Relaxed structures from a DFT study of Mo on Al's site near the interface of amorphous Al2O3 on amorphous InGaZnO4

They can include metastable forms and reference structures, such as a clean host or a free molecule. Learned potentials proposed many of the starting structures, and made any amorphous part.

A periodic cell (Al51Ga20In20MoO158Zn20, net moment 1 μB), relaxed in r2SCAN:
270
Lattice="11 0 0 0 11 0 0 0 25.6374" pbc="T T T"
O 7.581 9.576 0.085
O 0.242 9.92 0.185
Ga 8.394 3.696 0.287
In 2.592 4.008 0.48
Zn 6.915 0.282 0.699
Zn 3.531 0.584 0.69
In 3.504 7.589 1.044
In 9.372 9.066 1.023
O 8.963 5.28 1.113
O 3.951 5.513 1.091
O 6.354 7.184 1.146
O 1.361 7.733 1.104
O 5.791 3.19 1.222
Ga 5.748 5.133 1.226
In 10.938 6.13 1.173
O 3.054 2.262 1.636
O 9.152 2.609 1.59
O 3.325 9.827 1.564
O 0.425 0.919 1.718
Zn 0.061 2.863 1.651
Zn 1.435 9.723 1.813
O 0.991 4.474 2.141
O 5.78 0.264 2.334
O 8.764 10.574 2.412
O 9.633 7.522 2.508
Ga 5.789 2.082 2.637
O 6.377 5.389 2.98
Zn 8.463 5.8 3.002
O 4.289 7.666 3.016
Ga 10.338 0.278 3.059
Ga 2.806 2.024 3.438
Zn 8.87 2.849 3.492
O 0.378 9.711 3.474
In 4.254 9.86 3.479
O 1.042 6.698 3.66
O 7.197 2.03 3.801
O 4.569 2.633 3.931
Ga 1.309 4.859 3.975
Ga 10.727 7.966 3.951
O 2.855 0.333 4.087
Zn 4.978 4.641 4.149
In 7.368 10.878 4.122
Zn 2.87 7.098 4.239
O 1.564 2.991 4.337
O 9.394 4.51 4.258
In 6.025 7.274 4.275
O 6.024 9.33 4.4
O 10.093 1.431 4.46
O 3.176 5.166 4.568
O 7.928 6.817 4.971
Zn 1.585 10.165 5.028
O 2.963 8.813 5.092
O 8.75 10.035 5.466
Ga 5.627 2.352 5.582
O 6.173 4.125 5.617
Zn 0.074 2.968 5.66
O 10.641 8.11 5.751
O 6.471 0.795 5.894
O 0.829 4.921 5.894
In 8.309 4.91 5.99
O 5.036 6.782 6.105
In 2.735 4.073 6.442
In 9.748 0.542 6.461
O 4.044 2.315 6.617
In 8.64 8.2 6.564
O 0.822 10.745 6.728
Zn 0.274 6.543 6.752
In 3.864 8.274 6.927
O 9.627 2.653 6.966
Zn 2.648 0.919 7.138
O 1.418 2.54 7.189
O 4.091 10.382 7.316
Zn 5.65 5.383 7.395
O 9.398 6.288 7.389
O 1.729 7.685 7.609
In 6.318 10.79 7.669
O 7.414 4.45 7.833
O 7.01 8.783 7.781
Ga 0.794 9.295 7.908
O 8.398 0.412 8.111
O 3.986 4.509 8.056
In 8.05 2.549 8.502
O 6.036 1.863 8.609
Ga 4.368 2.701 8.568
O 10.097 9.045 8.639
In 0.221 3.054 8.836
Zn 8.535 5.523 9.039
O 4.17 8.31 9.048
O 3.279 1.168 9.138
Ga 3.835 10.207 9.221
O 5.916 6.11 9.282
O 1.921 9.76 9.369
O 10.904 1.121 9.572
O 9.408 3.794 9.644
Zn 2.249 7.596 9.577
In 6.293 8.142 9.655
O 5.656 10.384 9.819
O 1.716 3.889 10.003
In 9.317 10.888 9.952
Zn 1.6 0.508 10.149
O 8.316 7.062 10.246
Ga 9.986 7.897 10.155
Ga 4.687 5.27 10.337
O 4.551 3.398 10.392
O 0.493 6.921 10.388
Zn 6.077 1.264 10.535
O 8.031 1.48 10.574
O 3.197 6.398 10.771
Ga 2.888 2.985 11.189
O 9.766 9.369 11.322
In 1.253 5.338 11.587
O 2.168 1.395 11.725
In 9.161 2.825 11.69
O 3.386 9.354 11.822
O 5.435 5.917 12.021
Zn 7.524 6.26 11.962
Ga 4.226 7.501 11.974
O 5.897 8.476 11.972
O 5.22 1.215 12.239
O 10.934 3.702 12.164
O 8.127 4.519 12.411
Zn 5.019 10.318 12.36
O 2.848 4.216 12.531
O 10.123 1.117 12.803
Ga 0.946 1.293 13.076
Ga 9.8 8.918 13.113
O 8.311 7.722 13.235
Ga 2.289 9.12 13.311
Zn 4.358 4.885 13.426
O 0.558 8.26 13.424
O 3.26 7.352 13.509
Ga 5.936 2.03 13.681
O 0.64 5.574 13.681
O 7.79 2.187 13.806
Ga 6.7 8.43 13.763
Al 10.995 3.983 13.908
O 1.52 10.756 13.909
O 5.871 3.832 14.027
Al 7.754 4.055 14.069
O 6.27 10.187 14.06
O 0.986 2.6 14.35
O 9.496 9.912 14.613
Al 0.674 6.971 14.656
In 9.309 1.04 14.794
O 9.475 3.865 14.85
O 7.468 5.57 15.055
O 3.128 9.245 15.098
O 5.745 7.611 15.229
O 4.137 5.703 15.343
Al 3.662 7.519 15.318
O 5.32 1.443 15.371
O 10.232 7.226 15.621
Al 1.953 10.445 15.634
Al 6.194 10.927 15.657
O 3.072 3.407 15.836
Al 5.831 5.693 15.834
O 1.994 6.783 15.767
Al 8.671 6.476 16.035
Al 1.401 2.535 16.102
Al 2.493 5.063 16.108
Al 9.845 8.962 16.088
O 7.831 0.294 16.229
O 2.241 1.004 16.3
O 10.532 1.872 16.449
Al 4.603 2.761 16.394
O 0.708 4.268 16.381
O 8.2 8.219 16.373
O 0.492 9.66 16.368
Al 9.844 3.578 16.675
O 5.744 4.1 16.779
O 5.551 9.761 16.802
Al 6.519 8.214 16.93
O 8.072 2.808 17.226
O 8.926 5.143 17.209
O 3.984 7.686 17.297
O 6.628 6.39 17.388
Al 7.28 4.321 17.618
O 2.746 10.178 17.711
Al 7.909 1.155 17.765
Al 4.208 9.329 17.848
O 4.298 1.932 17.91
O 2.613 5.225 17.878
Al 2.642 1.053 18.136
O 1.543 2.538 18.101
Al 1.003 9.579 18.073
Al 2.766 6.891 18.338
O 10.291 3.485 18.523
Al 1.143 4.321 18.481
O 10.182 9.077 18.514
O 1.394 7.952 18.572
O 6.492 0.557 18.654
Al 10.892 1.785 18.681
O 6.748 8.51 18.721
O 9.326 0.803 18.754
O 0.117 5.748 18.847
O 0.861 0.177 18.856
Al 7.212 6.795 19.142
Al 9.467 5.04 19.196
Al 10.701 7.428 19.249
O 7.452 4.741 19.335
O 8.945 6.83 19.334
Al 5.109 1.528 19.45
O 4.569 9.37 19.646
Al 9.487 10.28 19.632
Al 6.395 9.991 19.778
O 3.356 0.9 19.882
O 3.49 6.76 19.953
O 1.884 4.261 20.298
O 5.937 2.844 20.442
O 5.977 6.419 20.384
O 0.437 1.888 20.476
O 8.001 10.173 20.503
Al 0.967 0.171 20.731
Al 4.859 7.792 20.741
Al 6.17 4.651 20.767
O 5.598 0.379 20.888
O 9.767 4.707 20.926
O 2.095 9.746 20.875
Al 3.764 10.503 20.943
Al 2.95 5.48 21.038
O 0.116 7.461 20.976
O 10.443 10.328 21.072
Al 1.302 3.024 21.425
O 6.194 8.811 21.507
Al 6.622 1.704 21.743
O 4.399 4.651 21.735
Al 0.075 5.762 21.776
Al 1.658 8.149 21.77
O 3.642 8.191 22.036
O 1.831 6.275 22.144
Al 7.597 9.652 22.14
O 8.256 2.383 22.196
O 7.164 4.827 22.311
Al 8.892 4.195 22.384
O 0.987 0.42 22.545
O 2.676 2.447 22.468
O 0.45 3.978 22.611
O 3.861 10.968 22.74
Al 4.132 3.327 22.892
Al 10.587 10.226 22.865
O 7.107 0.203 23.007
O 9.042 9.068 22.984
O 5.559 2.263 23.103
O 9.82 5.929 23.06
Al 2.444 0.854 23.301
O 0.706 8.806 23.253
Al 5.384 0.107 23.687
Al 6.599 5.694 23.731
Al 9.354 7.462 23.719
Al 4.145 8.143 23.684
Al 8.604 1.629 23.797
O 5.238 6.775 23.986
O 9.961 0.523 24.142
O 7.675 7.047 24.147
O 9.309 3.547 24.167
O 5.346 9.384 24.236
Al 0.1 3.93 24.306
O 4.083 3.52 24.643
O 2.782 8.155 24.735
O 2.139 0.551 24.964
Al 0.997 8.411 25.008
Al 5.712 2.698 25.065
O 6.657 4.569 25.123
O 7.494 1.994 25.169
O 0.995 5.155 25.19
O 10.251 7.648 25.229
O 5.179 0.912 25.265
O 0.56 2.571 25.32
Mo 6.416 8.052 25.272
Al 0.413 0.749 25.47

A periodic cell (Al51Ga20In20MoO158Zn20, charge -2, net moment 1 μB), relaxed in r2SCAN:
270
Lattice="11 0 0 0 11 0 0 0 25.6374" pbc="T T T"
O 0.254 9.914 0.167
Ga 8.325 3.728 0.285
O 7.526 9.425 0.252
In 2.503 3.856 0.458
Zn 6.985 0.266 0.741
Zn 3.598 0.494 0.671
O 5.573 7.128 0.704
Ga 5.596 5.181 1.141
O 8.887 5.33 1.074
In 9.404 9.043 1.081
O 5.763 3.207 1.197
O 3.743 5.325 1.231
In 10.89 6.108 1.198
In 3.394 7.43 1.157
O 1.274 7.753 1.161
O 3.318 9.719 1.487
O 3.058 2.162 1.611
O 9.086 2.643 1.584
O 0.376 0.911 1.726
Zn 10.98 2.844 1.719
Zn 1.434 9.733 1.84
O 5.684 0.271 2.248
O 0.91 4.455 2.154
O 8.714 10.623 2.367
O 9.605 7.495 2.544
Ga 5.714 2.074 2.597
O 6.322 5.497 2.867
Zn 8.391 5.795 2.987
Ga 10.293 0.269 3.082
O 4.203 7.623 3.1
Ga 2.766 2.002 3.418
In 4.22 9.819 3.437
Zn 8.796 2.85 3.498
O 0.335 9.706 3.475
O 1.055 6.705 3.683
O 7.132 2.007 3.756
O 4.514 2.648 3.898
O 2.796 0.284 3.991
Ga 1.305 4.856 3.962
Ga 10.719 7.945 3.976
Zn 4.955 4.658 4.07
In 7.334 10.885 4.135
O 9.327 4.518 4.23
O 1.519 2.972 4.304
In 5.986 7.269 4.314
O 6.02 9.318 4.293
Zn 2.846 7.096 4.407
O 10.037 1.449 4.453
O 3.154 5.147 4.588
O 7.889 6.828 5.007
Zn 1.563 10.171 5.038
O 2.964 8.853 5.162
O 8.741 10.046 5.45
Ga 5.558 2.371 5.556
Zn 0.023 2.988 5.638
O 6.141 4.133 5.559
O 6.313 0.762 5.831
O 10.64 8.12 5.771
O 0.786 4.923 5.87
In 8.275 4.912 5.988
O 4.966 6.795 6.128
In 9.713 0.562 6.478
In 2.688 4.103 6.453
O 3.964 2.341 6.586
In 8.623 8.226 6.599
O 0.788 10.758 6.733
Zn 0.253 6.539 6.771
O 9.564 2.694 6.937
In 3.889 8.33 7
Zn 2.568 0.94 7.17
O 1.348 2.553 7.173
Zn 5.621 5.435 7.416
O 9.375 6.275 7.368
O 4.027 10.449 7.39
O 1.744 7.671 7.617
O 6.877 8.825 7.703
In 6.231 10.857 7.679
O 7.353 4.483 7.836
Ga 0.758 9.262 7.869
O 8.3 0.468 8.059
O 3.956 4.538 8.064
O 5.965 1.898 8.526
In 8.005 2.584 8.495
Ga 4.299 2.723 8.524
O 10.06 8.936 8.54
In 0.175 3.013 8.839
Zn 8.524 5.548 9.021
O 4.16 8.38 9.12
O 3.149 1.271 9.174
O 5.909 6.188 9.297
Ga 3.735 10.275 9.291
O 1.844 9.788 9.36
O 9.4 3.838 9.62
Zn 2.264 7.6 9.588
O 10.653 1.127 9.656
In 6.369 8.24 9.679
O 1.711 3.832 9.986
O 5.479 10.543 9.973
In 8.994 10.811 10.004
Ga 10.035 7.899 10.133
Zn 1.351 0.469 10.16
Ga 4.723 5.273 10.341
O 8.373 7.041 10.275
O 4.586 3.381 10.375
O 0.533 6.885 10.375
Zn 5.94 1.485 10.54
O 7.887 1.642 10.56
O 3.217 6.374 10.785
Ga 2.892 2.888 11.128
O 10.017 9.36 11.314
In 9.186 2.841 11.623
In 1.305 5.296 11.555
O 2.091 1.334 11.695
O 3.362 9.326 11.827
O 5.457 5.904 12.036
Zn 7.559 6.25 11.955
Ga 4.233 7.497 11.978
O 5.886 8.481 12.001
Zn 5.059 10.345 12.142
O 10.937 3.723 12.151
O 5.131 1.262 12.288
O 8.143 4.504 12.434
O 2.886 4.129 12.488
O 10.12 1.171 12.848
Ga 0.951 1.265 13.108
Ga 9.858 8.883 13.062
O 8.331 7.733 13.225
Ga 2.32 9.124 13.338
Zn 4.368 4.849 13.398
O 3.3 7.339 13.54
O 0.616 8.238 13.473
Ga 5.929 2.018 13.702
O 0.746 5.52 13.707
Ga 6.721 8.468 13.742
O 7.773 2.18 13.87
Al 0.011 3.963 13.886
O 1.529 10.747 13.968
O 5.871 3.828 14.077
Al 7.767 4.033 14.08
O 6.339 10.22 14.062
O 1.002 2.595 14.37
O 9.543 9.912 14.549
Al 0.742 6.929 14.658
In 9.309 1.037 14.799
O 9.511 3.847 14.867
O 7.507 5.556 15.063
O 3.143 9.231 15.136
O 5.796 7.615 15.243
Al 3.703 7.514 15.332
O 5.352 1.439 15.404
O 4.175 5.702 15.368
O 10.269 7.19 15.578
Al 1.975 10.43 15.691
Al 6.234 10.926 15.658
O 3.11 3.406 15.845
Al 5.875 5.705 15.836
O 2.032 6.777 15.814
Al 8.707 6.469 16.032
Al 9.892 8.935 15.969
Al 1.436 2.543 16.112
Al 2.548 5.062 16.128
O 7.875 0.281 16.253
O 2.258 1.011 16.32
Al 4.66 2.783 16.387
O 0.747 4.267 16.425
O 8.274 8.225 16.373
O 0.476 9.655 16.424
O 10.568 1.871 16.512
Al 9.871 3.58 16.687
O 5.786 4.124 16.809
O 5.582 9.759 16.802
Al 6.583 8.228 16.923
O 8.969 5.152 17.215
O 8.102 2.8 17.261
O 4.028 7.678 17.321
O 6.709 6.405 17.394
Al 7.332 4.337 17.628
O 2.762 10.18 17.701
Al 7.949 1.135 17.791
Al 4.233 9.334 17.846
O 4.361 1.943 17.892
O 2.648 5.207 17.91
Al 2.688 1.076 18.141
O 1.589 2.56 18.132
Al 1.007 9.59 18.129
Al 2.804 6.883 18.345
Al 1.124 4.334 18.438
O 10.319 3.497 18.533
Al 10.909 1.78 18.641
O 1.469 7.973 18.62
O 6.541 0.513 18.68
O 6.846 8.535 18.696
O 10.277 9.065 18.714
O 9.354 0.768 18.794
O 0.126 5.78 18.779
O 0.914 0.215 18.868
Al 9.509 5.058 19.227
Al 7.276 6.834 19.175
O 7.548 4.761 19.34
Al 10.803 7.415 19.336
Al 5.19 1.52 19.419
O 9.014 6.853 19.472
O 4.566 9.372 19.64
Al 9.464 10.261 19.734
Al 6.447 9.927 19.829
O 3.447 0.962 19.859
O 3.499 6.707 19.969
O 5.97 6.387 20.321
O 6.091 2.812 20.357
O 1.75 4.348 20.378
O 0.407 1.914 20.471
O 8.007 10.207 20.637
Al 0.943 0.232 20.747
Al 6.242 4.633 20.721
Al 4.836 7.771 20.758
O 2.154 9.899 20.849
O 5.638 0.364 20.93
O 9.882 4.704 20.937
Al 3.847 10.596 20.935
Al 3.044 5.371 20.996
O 0.518 7.266 21.04
O 10.502 10.268 21.12
O 6.239 8.736 21.317
Al 1.269 3.009 21.46
O 4.49 4.499 21.587
Al 6.76 1.728 21.681
Al 1.713 8.435 21.748
Al 0.233 5.636 21.855
O 3.525 8.138 22.044
O 8.358 2.471 22.161
O 7.222 4.849 22.26
Al 7.437 9.629 22.306
O 2.679 2.435 22.427
Al 8.947 4.229 22.381
O 2.274 5.931 22.509
O 0.962 0.481 22.562
O 0.445 3.933 22.683
O 3.867 10.995 22.733
Al 4.159 3.274 22.842
O 7.287 0.396 22.947
Al 10.554 10.257 22.923
O 5.591 2.222 23.023
O 9.903 5.966 23.032
O 9.02 9.078 23.027
Al 2.448 0.849 23.31
O 0.762 8.873 23.26
Al 3.443 6.997 23.407
Al 5.461 0.232 23.546
Al 6.576 5.658 23.683
O 5.106 6.575 23.706
Al 9.326 7.45 23.717
O 5.979 9.511 23.675
Al 8.572 1.616 23.76
O 7.644 7.021 24.092
O 9.958 0.551 24.171
O 9.289 3.601 24.193
Al 0.055 3.922 24.373
O 4.076 3.473 24.59
O 2.703 7.792 24.751
O 2.144 0.556 24.971
Mo 6.343 8.192 25.02
Al 0.98 8.368 25.035
Al 5.712 2.684 25.068
O 6.613 4.528 25.057
O 5.203 0.862 25.193
O 7.489 1.99 25.161
O 0.955 5.155 25.21
O 10.242 7.643 25.208
O 0.576 2.572 25.362
Al 0.42 0.743 25.497

A periodic cell (Al51Ga20In20MoO158Zn20, charge -1, net moment 2 μB), relaxed in r2SCAN:
270
Lattice="11 0 0 0 11 0 0 0 25.6374" pbc="T T T"
O 7.527 9.452 0.064
O 0.225 9.899 0.174
Ga 8.291 3.714 0.32
In 2.504 3.879 0.482
Zn 6.875 0.179 0.676
Zn 3.554 0.488 0.68
O 5.657 7.136 0.8
In 9.319 9.038 1.009
O 8.891 5.319 1.071
In 3.42 7.466 1.129
O 5.765 3.222 1.183
Ga 5.595 5.19 1.153
O 3.746 5.354 1.248
In 10.892 6.109 1.211
O 1.272 7.746 1.173
O 3.268 9.736 1.524
O 3.039 2.162 1.626
O 9.079 2.637 1.602
O 0.363 0.898 1.728
Zn 10.975 2.834 1.711
Zn 1.383 9.695 1.847
O 0.904 4.44 2.164
O 5.679 0.255 2.265
O 8.688 10.579 2.365
O 9.575 7.514 2.507
Ga 5.697 2.073 2.566
O 6.316 5.486 2.886
Zn 8.379 5.798 2.971
Ga 10.258 0.253 3.061
O 4.191 7.636 3.094
Ga 2.763 1.996 3.433
Zn 8.783 2.845 3.514
O 0.307 9.704 3.488
In 4.185 9.823 3.456
O 0.983 6.678 3.679
O 7.1 2.02 3.752
O 4.515 2.643 3.895
Ga 1.265 4.837 3.982
Ga 10.666 7.949 3.961
O 2.801 0.3 4.066
Zn 4.929 4.658 4.059
In 7.307 10.881 4.107
O 9.324 4.525 4.221
O 1.513 2.96 4.319
Zn 2.791 7.085 4.336
In 5.967 7.28 4.294
O 10.017 1.435 4.438
O 5.964 9.342 4.377
O 3.131 5.149 4.581
O 7.882 6.84 4.968
Zn 1.524 10.163 5.039
O 2.902 8.821 5.136
O 8.714 10.026 5.421
Ga 5.616 2.379 5.524
O 6.138 4.163 5.543
Zn 0.065 2.94 5.67
O 10.613 8.109 5.763
O 6.465 0.828 5.89
O 0.788 4.902 5.901
In 8.271 4.936 5.966
O 4.987 6.793 6.124
In 9.705 0.527 6.44
In 2.723 4.088 6.453
O 4.045 2.334 6.6
In 8.601 8.209 6.557
O 0.784 10.756 6.741
Zn 0.238 6.533 6.762
O 9.63 2.639 6.976
In 3.833 8.29 6.954
Zn 2.644 0.925 7.131
O 1.422 2.538 7.191
O 4.076 10.402 7.343
Zn 5.626 5.392 7.376
O 9.354 6.295 7.386
O 1.701 7.676 7.63
In 6.281 10.816 7.665
O 7.372 4.435 7.801
O 6.968 8.81 7.771
Ga 0.77 9.293 7.905
O 8.368 0.412 8.101
O 3.975 4.519 8.078
In 8.038 2.55 8.483
O 6.02 1.858 8.603
Ga 4.358 2.705 8.551
O 10.072 9.043 8.64
In 0.201 3.067 8.819
Zn 8.478 5.528 9.019
O 3.254 1.196 9.149
O 4.152 8.325 9.074
O 5.922 6.117 9.275
Ga 3.808 10.225 9.251
O 1.895 9.778 9.373
O 9.382 3.816 9.632
Zn 2.236 7.61 9.594
In 6.29 8.156 9.648
O 10.848 1.177 9.658
O 5.607 10.406 9.892
In 9.282 10.877 9.936
O 1.719 3.87 10.002
Zn 1.557 0.532 10.134
Ga 9.98 7.887 10.146
Ga 4.687 5.266 10.315
O 8.307 7.06 10.255
O 4.572 3.39 10.391
O 0.495 6.923 10.41
Zn 6.059 1.32 10.533
O 8.013 1.491 10.58
O 3.2 6.392 10.778
Ga 2.905 2.962 11.173
O 9.786 9.364 11.317
In 9.177 2.837 11.648
In 1.28 5.325 11.568
O 2.178 1.378 11.729
O 3.395 9.345 11.82
O 5.44 5.906 12.018
Zn 7.527 6.253 11.951
Ga 4.233 7.492 11.979
O 5.906 8.465 12
O 10.935 3.722 12.156
O 5.218 1.223 12.251
Zn 5.07 10.316 12.253
O 8.137 4.517 12.427
O 2.869 4.191 12.527
O 10.145 1.148 12.825
Ga 0.969 1.296 13.084
Ga 9.826 8.9 13.088
O 8.334 7.713 13.258
Ga 2.323 9.145 13.319
Zn 4.382 4.865 13.414
O 0.599 8.27 13.425
O 3.285 7.366 13.533
Ga 5.961 2.018 13.679
O 0.705 5.559 13.689
O 7.807 2.196 13.837
Ga 6.722 8.445 13.761
Al 0.008 3.988 13.889
O 1.539 10.767 13.941
O 5.878 3.819 14.06
Al 7.766 4.054 14.08
O 6.319 10.201 14.067
O 0.994 2.612 14.361
Al 0.74 6.97 14.633
O 9.539 9.921 14.579
In 9.335 1.048 14.787
O 9.505 3.885 14.865
O 7.493 5.573 15.073
O 3.156 9.259 15.121
Al 3.695 7.537 15.33
O 5.796 7.629 15.26
O 5.357 1.446 15.376
O 4.174 5.726 15.359
O 10.277 7.224 15.57
Al 1.983 10.456 15.661
Al 6.232 10.933 15.66
O 3.11 3.43 15.827
O 2.026 6.8 15.791
Al 5.865 5.743 15.858
Al 8.723 6.485 16.007
Al 9.899 8.954 16.012
Al 1.44 2.564 16.099
Al 2.542 5.086 16.119
O 7.876 0.309 16.227
O 2.264 1.028 16.304
Al 4.665 2.803 16.355
O 0.749 4.29 16.409
O 8.276 8.229 16.398
O 0.508 9.665 16.404
O 10.569 1.894 16.493
Al 9.867 3.605 16.68
O 5.782 4.145 16.796
O 5.598 9.768 16.821
Al 6.59 8.237 16.956
O 8.103 2.838 17.241
O 8.967 5.187 17.215
O 4.024 7.697 17.316
O 6.68 6.424 17.425
Al 7.326 4.372 17.618
O 2.786 10.207 17.711
Al 7.954 1.172 17.76
O 4.368 1.972 17.867
O 2.646 5.23 17.903
Al 4.243 9.342 17.86
Al 2.704 1.103 18.118
O 1.592 2.577 18.111
Al 1.042 9.597 18.107
Al 1.124 4.353 18.427
Al 2.826 6.896 18.362
O 10.322 3.516 18.515
O 6.543 0.55 18.634
Al 10.919 1.799 18.619
O 1.49 7.988 18.634
O 6.834 8.545 18.744
O 10.284 9.062 18.651
O 9.363 0.794 18.754
O 0.126 5.796 18.774
O 0.902 0.214 18.85
Al 9.511 5.074 19.222
Al 7.285 6.837 19.201
O 7.527 4.793 19.334
Al 10.816 7.427 19.337
Al 5.199 1.571 19.398
O 9.025 6.869 19.496
O 4.595 9.381 19.666
Al 9.516 10.287 19.664
O 3.432 1 19.835
Al 6.431 10.007 19.788
O 3.548 6.719 19.969
O 0.419 1.925 20.443
O 6.085 2.827 20.381
O 1.741 4.37 20.374
O 6.029 6.447 20.421
O 8.031 10.207 20.539
Al 0.962 0.244 20.72
Al 6.243 4.639 20.734
Al 4.866 7.805 20.823
O 2.174 9.908 20.844
O 5.628 0.404 20.854
O 9.874 4.672 20.924
Al 3.854 10.646 20.91
Al 3.047 5.39 20.986
O 0.531 7.268 21.043
O 10.511 10.279 21.089
Al 1.278 3.011 21.445
O 6.192 8.844 21.531
O 4.493 4.537 21.581
Al 6.654 1.701 21.766
Al 0.246 5.616 21.849
Al 1.73 8.444 21.751
O 3.52 8.107 22.067
O 8.32 2.326 22.206
Al 7.608 9.664 22.162
O 7.256 4.784 22.25
O 2.687 2.469 22.425
Al 8.962 4.142 22.356
O 0.972 0.507 22.532
O 2.264 5.897 22.511
O 3.873 0.054 22.69
O 0.416 3.894 22.674
Al 4.147 3.338 22.864
Al 10.599 10.272 22.903
O 7.039 0.171 23.013
O 9.935 5.933 23.037
O 9.075 9.061 22.97
O 5.616 2.373 23.075
Al 2.449 0.885 23.299
O 0.788 8.896 23.261
Al 3.434 6.959 23.424
Al 5.336 0.007 23.709
Al 6.599 5.604 23.655
O 5.096 6.492 23.746
Al 9.34 7.423 23.689
Al 8.639 1.683 23.857
O 7.65 6.998 24.003
O 9.966 0.532 24.163
O 9.285 3.538 24.186
O 5.173 9.379 24.315
Al 0.056 3.909 24.373
O 4.038 3.524 24.612
O 2.658 7.722 24.759
O 2.133 0.535 24.95
Mo 6.276 8.065 24.943
Al 5.699 2.699 25.026
Al 0.964 8.355 25.039
O 6.64 4.525 25.062
O 5.142 0.93 25.214
O 7.476 1.963 25.178
O 0.94 5.138 25.224
O 10.233 7.631 25.19
O 0.563 2.553 25.362
Al 0.421 0.724 25.506
